DFT results

* BaNiO2 (Cmcm), Rh substituting for Ni, 1 in 8: r²SCAN+rVV10 net μ<sub>spin</sub> per cell 1 Bohr magnetons, maximum local spin moment 0.410 Bohr magnetons
* SrRuIrO<sub>6</sub> (P312, #149): BEEF-vdW net magnetic moment μ 0.11 Bohr magnetons per atom